Simulation summary

| Compound | Case | Theory | Remark | Result |
|---|---|---|---|---|
| O vacancy in the vicinity of the a-InGaZnO4/a-SiO2 interface | distance from interface 1 into the amorphous InGaZnO4: 3.3 Å | r²SCAN | one site in one model; one charge is only metastable; the glass itself may hold the carrier; includes a wider rearrangement of the stack; a lower structure may be missing; the same calculation in HSE06 missed its lab check | (+2/0) charge transition level above the a-InGaZnO4 VBM 1.96 eV |
| single oxygen vacancy co-decorated with H and F near the amorphous Al2O3/amorphous InGaZnO4 heterointerface | distance from interface 2 into the amorphous Al2O3: 0.4 Å | TASK | one site in one model; includes a wider rearrangement of the stack; the same calculation in HSE06 missed its lab check | (+2/0) charge transition level above the a-InGaZnO4 VBM 1.94 eV |
| O vacancy in the vicinity of the a-InGaZnO4/a-HfO2 interface | layer: amorphous InGaZnO4, distance from interface 2: 4.1 Å, bonded atoms: 1 Ga + 3 In | HISS | one site in one model; a metastable level in HSE06; the glass itself may hold the carrier; the same calculation in HSE06 missed its lab check | (+1/0) charge transition level above the a-InGaZnO4 VBM 3.18 eV |